Calculated properties

LDA gives Ag1 Ba2 P1 [R3m, rhombohedral] a bulk modulus of 31 GPa. GGA-PBEsol gives Al1 Ca1 Pt2 Sr1 [Imm2, orthorhombic] a bulk modulus of 79 GPa. MACE-MPA-0+D3(BJ) (machine-learned potential) gives GaAlTe3 [Cmc21] a bulk modulus of 34 GPa. PET-OMAD-S (machine-learned potential) gives Br1 P1 Sr2 [I41/amd, tetragonal] a bulk modulus of 32 GPa.